Simulation summary

At the DFT (r2SCAN) level, In2S3 (indium sulfide) in P-3m1, #164 shows a conduction-band density of states effective mass of 0.20 m0, an electron effective mass in the lightest direction of 0.21 m0, an electron effective mass in the heaviest direction of 0.21 m0, a splitting between the lowest and next conduction bands at the conduction band minimum of 0.87 eV, a r2SCAN DOS effective mass of holes of 7.28 m0 and a hole effective mass in the lightest direction of 1.73 m0.